We ran vdW-DF2 on BaPdGa in P63/mmc and found that its bulk modulus is 38 GPa.
When V2Pd5Au in I4/mmm is calculated with SevenNet-0 (machine-learned potential) (remark: not the ground state), the bulk modulus is 163 GPa.
When ordered AlAs0.25P0.75 in Pm-3m is calculated with LDA, the bulk modulus is 104 GPa.
We ran SevenNet-l3i5 (machine-learned potential) on HfCoSi in P4/nmm and found that its bulk modulus is 192 GPa.
We ran MEAM (force field) on MnCo4 in I4/m and found that its bulk modulus is 189 GPa.
When YRhBi2 in P4/nmm is calculated with PET-MAD-S 1.6 (machine-learned potential), the bulk modulus is 65 GPa.
We ran MACE-MPA-0 (machine-learned potential) on Mg2CdY3Au2Ag in Amm2 and found that its bulk modulus is 66 GPa.
We ran PET-OMat-S (machine-learned potential) on TiNiCu2 in P4/nmm and found that its bulk modulus is 147 GPa.
We ran GGA-PBEsol on TiNi2Si3 in I4/mmm and found that its bulk modulus is 170 GPa.
When HfWTi2O8 in Cmmm is calculated with GGA-PBEsol, the bulk modulus is 235 GPa.
We ran GGA-PBEsol on La6In2Al in P-62m and found that its bulk modulus is 44 GPa.
We ran MACE-MPA-0 (machine-learned potential) on Nb2WSi6 in C222 and found that its bulk modulus is 246 GPa.
When CrRh2 in Cmcm is calculated with GGA-PBEsol, the bulk modulus is 296 GPa.
We ran rVV10 on ZrSnS2Se2 in Pmn21 and found that its bulk modulus is 36 GPa.
When CsRbAu2S4 in P4/m is calculated with r²SCAN, the bulk modulus is 27 GPa.
We ran PET-OMat-S (machine-learned potential) on CoAu2Zn5 in I4/mmm and found that its bulk modulus is 111 GPa.